DFT results

Co15SnC16O48 (R-3), element: Co by PBEsol+U+V (U and V by linear response) => energy gap at the PBEsol+U+V level 3.02 eV